With LAK on r²SCAN geometries, we obtain for an O vacancy holding one H (charge 0; as H on metal; the missing O was bonded to 1 In, 1 Ga and 2 Zn; nearest metals Ga at 1.8 Å, Zn at 2.3 Å, In at 2.5 Å, Zn at 2.5 Å and Ga at 3.4 Å) in amorphous In-Ga-Zn-O (In:Ga:Zn = 1:1:2) (remark: not checked against measurements; a learned potential made the glass; this form is never the stable one in HSE06) a standard deviation σ of the entire In, Ga and H hyperfine pattern in ESR of 578.8 mT, a standard deviation of the full EPR spectrum due to In, Ga and H hyperfine splittings excluding the largest-contributing nucleus of 14.8 mT and a spin participation ratio (as a fraction of a cell of about 160 atoms) of 0.038.
With LAK on r²SCAN geometries, we obtain for an O vacancy (charge +1; the missing O was bonded to 2 Ga and 1 Zn; nearest metals Zn at 1.9 Å, Ga at 2.1 Å, Ga at 2.3 Å, Ga at 3.5 Å and Zn at 3.8 Å) in Ga-Zn-O in the amorphous phase (Ga:Zn at. ratio 2:1) (remark: not checked against measurements; a learned potential made the glass; this form is never the stable one in HSE06) a standard deviation σ of the entire In, Ga and H hyperfine pattern in ESR of 61.0 mT, a standard deviation of the full EPR spectrum due to In, Ga and H hyperfine splittings excluding the largest-contributing nucleus of 2.6 mT and a spin participation ratio (as a fraction of a cell of about 170 atoms) of 0.043.
With r2SCAN, we obtain for an O vacancy holding one H (charge 0; with one electron trapped on metals) in amorphous In-Ga-Zn oxide (In:Ga:Zn = 4:1:1) (remark: not checked against measurements; a learned potential made the glass; such forms are almost never the stable ones; most sites may ionize in a larger cell; some sites aren't minima in HSE06; some sites ionize in HSE06) an rms width of the whole ESR spectrum from In, Ga and H hyperfine splittings (mean of 7 sites) of 222.4 mT, a total In, Ga and H hyperfine broadening of the ESR signal (1σ), lowest of 7 sites of 81.3 mT, a standard deviation σ of the entire electron paramagnetic resonance spectrum due to indium, gallium and hydrogen hyperfine splittings, largest of 7 sites of 473.9 mT and a 1σ dispersion across 7 sites of the root-mean-square width of the complete electron paramagnetic resonance spectrum from In, Ga and H hyperfine couplings of 144.4 mT.
With HSE06 on r²SCAN geometries, we obtain for an O vacancy (charge +1; the missing O was bonded to 1 In and 2 Ga; nearest metals Ga at 1.8 Å, Ga at 2.0 Å, In at 2.3 Å, In at 3.3 Å and Ga at 3.5 Å) in In-Ga-O in the amorphous phase (In:Ga at. ratio 1:2) (remark: not checked against measurements; a learned potential made the glass; it may ionize in a larger cell; this form is never the stable one in HSE06) a standard deviation σ of the entire In, Ga and H hyperfine pattern in ESR of 106.8 mT, a standard deviation of the full EPR spectrum due to In, Ga and H hyperfine splittings excluding the largest-contributing nucleus of 33.3 mT and a spin participation ratio (as a fraction of a cell of about 180 atoms) of 0.031.